{"compound": "fcc Pd", "method": "r2SCAN+rVV10", "spin moment at the Pd site [μB]": 0.44}